{"compound": "rutile SnO2", "system": "substitutional zinc impurity at the tin site (Zn_Sn), total spin moment of 2 μB in the 0 charge state and 1 μB in the -1 charge state", "method": "r2SCAN", "remark": "the same atoms are lower as another defect", "mass-weighted atomic displacement between the relaxed 0 and -1 charge states [amu^½ Å]": 0.71, "largest single-atom relaxation between charge states 0 and -1 [Å]": 0.03}